Computed values

[r2SCAN+U shifted to the HSE06 gap] orthorhombic PuMn2O6 (Pnnm): n_∞ = 2.77, high-frequency dielectric constant = 7.68, index of refraction at 589 nm = 2.79, birefringence in the long-wavelength limit = 0.501, birefringence (λ = 589 nm) = 1.027, E_onset (direct absorption, α = 1/μm) = 1.27 eV
[r2SCAN shifted to the HSE06 gap] monoclinic OsSr2O6 (P2_1/c): n_∞ = 2.31, high-frequency dielectric constant = 5.35, index of refraction at 589 nm = 2.57, birefringence in the long-wavelength limit = 0.035, birefringence (λ = 589 nm) = 0.045, E_onset (direct absorption, α = 1/μm) = 2.66 eV
[r2SCAN+U shifted to the HSE06 gap] orthorhombic Co2BiNaF8 (Cmmm): n_∞ = 1.59, high-frequency dielectric constant = 2.52, index of refraction at 589 nm = 1.61, birefringence in the long-wavelength limit = 0.029, birefringence (λ = 589 nm) = 0.030, ν_d = 43
[r2SCAN+rVV10 shifted to the HSE06 gap] monoclinic ScAs3S6 (P2_1/m): n_∞ = 3.14, high-frequency dielectric constant = 9.87, index of refraction at 589 nm = 3.77, birefringence in the long-wavelength limit = 0.403, birefringence (λ = 589 nm) = 0.806, E_onset (direct absorption, α = 1/μm) = 1.86 eV
[r2SCAN shifted to the HSE06 gap] cubic KSi (P-43n): n_∞ = 2.60, high-frequency dielectric constant = 6.74, index of refraction at 589 nm = 3.15, E_onset (direct absorption, α = 1/μm) = 1.85 eV, theoretical offset of the absorption onset above the band gap = 0.03 eV, E_onset (direct absorption, α = 10/μm) = 2.49 eV
[r2SCAN shifted to the HSE06 gap] monoclinic K2PdN4O12 (P2_1/c): n_∞ = 1.62, high-frequency dielectric constant = 2.61, index of refraction at 589 nm = 1.65, birefringence in the long-wavelength limit = 0.062, birefringence (λ = 589 nm) = 0.075, ν_d = 29
[r2SCAN shifted to the HSE06 gap] monoclinic InKGe2O6 (C2/c): n_∞ = 1.76, high-frequency dielectric constant = 3.11, index of refraction at 589 nm = 1.79, birefringence in the long-wavelength limit = 0.023, birefringence (λ = 589 nm) = 0.024, ν_d = 42
[r2SCAN shifted to the HSE06 gap + spin-orbit coupling] monoclinic RbBi2SeO3F5 (P2_1/c): n_∞ = 1.90, high-frequency dielectric constant = 3.60, index of refraction at 589 nm = 1.95, birefringence in the long-wavelength limit = 0.076, birefringence (λ = 589 nm) = 0.081, ν_d = 23